Ba2O6SnTi (space group P4/mmm) / MACE-MPA-0 (machine-learned potential) / atomic volume 14 A^3/atom
ordered Zr0.5Ti0.5VCo2Si2 (space group Pm), (001) in-plane biaxial strain of +1% / PBE / atomic volume 13 A^3/atom
Ag7Pd (space group Pmm2) / PBEsol / atomic volume 16 A^3/atom
KScSn2O6 (space group Amm2), at 10 GPa / MACE-MPA-0 (machine-learned potential) / atomic volume 13 A^3/atom